formula, case, functional, remark, Si 2p binding energy shift with respect to the average in the interior of defect-free silicon [eV]
SiO2 on Si(110), Si atom (bonded to 3 O at 1.62 to 1.64 Å and 1 Si at 2.43 Å; 1.4 Å from the defect's centre; 3.6 Å into the amorphous SiO2 from the interface) at an O vacancy (charge 0; 3.4 Å into the amorphous SiO2 from the interface) in a stack, HSE06 ΔSCF, atoms' shifts narrowly missed their lab check; one small model of the interface; the frozen core made Si's shifts 12% too large in test molecules; includes this model's interface dipole, 3.14